Calculated properties

compound; method; remark; log10 of the reverse rate constant in s⁻¹ at 300 °C, per site at unit coverages
the reaction HI* + F* → HF* + I* on Ru(0001); harmonic transition-state theory on RPBE//rev-vdW-DF2; -; -1.2
reaction SiH4* + Cl* → SiH3* + HCl* on Si-terminated C54-TiSi2(111); harmonic transition-state theory on r2SCAN+rVV10//rev-vdW-DF2; the same calculation in rev-vdW-DF2 missed its lab check on barriers; 8.9
surface reaction CO* → C* + O* over the Si-terminated (10-12) plane of NbSi2; harmonic transition-state theory on r2SCAN+rVV10//rev-vdW-DF2; "the same calculation in rev-vdW-DF2 missed its lab check on barriers; the surface itself rearranges"; -6.3
O loss from adsorbed MoO(NH)(OH)Cl2 to give Mo(NH)(OH)Cl2* and O* on β-Mo2N(001) with Mo/N termination; harmonic transition-state theory on optB88-vdW//rev-vdW-DF2; "the same calculation in rev-vdW-DF2 missed its lab check on barriers; the program warned about an electronic state"; 0.0